First-principles data

formula	symmetry	case	theory	result
C6H4S4	P-1	at 1.5 GPa	HSE06+D3	distance from S to its farthest first-shell neighbor 1.744 angstrom; ΔV/V_0 -11.14 %
monoclinic tin sulfide (SnS)	P2₁/m	(010) in-plane biaxial strain of +1.5%	HSE06	distance from S to its farthest first-shell neighbor 3.340 angstrom; strain perpendicular to the (010) plane -0.748 %
orthorhombic calcium bismuth indium sulfide (Ca₂BiInS₅)	Cmc2₁	4 GPa	HSE06	distance from S to its farthest first-shell neighbor 3.302 angstrom; ΔV/V_0 -6.846 %
monoclinic Zr₂SnSSe₅	Cm	(001) in-plane biaxial strain of +1.6%	r2SCAN+D3(BJ)	distance from S to its farthest first-shell neighbor 2.692 angstrom; strain perpendicular to the (001) plane -0.989 %
orthorhombic cesium palladium sulfide (Cs₂PdS₂)	Cmc2₁	(100) in-plane biaxial strain of -3.6%	HSE06	distance from S to its farthest first-shell neighbor 2.391 angstrom; strain perpendicular to the (100) plane 1.307 %
orthorhombic vanadium sulfide (VS)	Pnma	(010) in-plane biaxial strain of -1.6%	r2SCAN	distance from S to its farthest first-shell neighbor 2.477 angstrom; strain perpendicular to the (010) plane 1.385 %
orthorhombic scandium indium sulfide (ScIn₂S₄)	Imma	-	r2SCAN	distance from S to its farthest first-shell neighbor 2.679 angstrom
Pb3CdSSe3	Imm2	-	r2SCAN+rVV10	distance from S to its farthest first-shell neighbor 2.920 angstrom
orthorhombic AgHgSI	Pmma	(001) in-plane biaxial strain of +0.8%	r2SCAN	distance from S to its farthest first-shell neighbor 2.548 angstrom; strain perpendicular to the (001) plane -1.157 %
TaW3S5Se3	Cm	-2% biaxial strain in the (100) plane	r2SCAN+D3(BJ)	distance from S to its farthest first-shell neighbor 2.436 angstrom; strain perpendicular to the (100) plane 0.713 %
monoclinic HfTaS₂Se₂	C2/m	(100) in-plane biaxial strain of -2.25%	r2SCAN+D3(BJ)	distance from S to its farthest first-shell neighbor 2.508 angstrom; strain perpendicular to the (100) plane 0.886 %
monoclinic C₂N₄O₄S₃	C2/c	4.5 GPa	r2SCAN+D3(BJ)	distance from S to its farthest first-shell neighbor 1.707 angstrom; ΔV/V_0 -16.63 %
monoclinic Mo₂Re₂SSe₇	Cm	+1.6% uniaxial strain parallel to [001]	r2SCAN+D3(BJ)	distance from S to its farthest first-shell neighbor 2.386 angstrom; mean transverse strain ε_trans -0.423 %
monoclinic In₂Ga₂SSe₃	Pm	(001) in-plane biaxial strain of -3.6%	HSE06+D3	distance from S to its farthest first-shell neighbor 2.524 angstrom
bismuthinite (Bi₂S₃)	Pnma	-	r2SCAN+D3(BJ)	distance from S to its farthest first-shell neighbor 3.037 angstrom
monoclinic Sn₄Zn₂S₃Se₃	C2/m	6 GPa	r2SCAN	distance from S to its farthest first-shell neighbor 2.845 angstrom; ΔV/V_0 -9.696 %